Ba2N2Br (C2/c), under uniaxial strain of -1.6% in the [100] direction by PBEsol => V/N 23.8 Å³/atom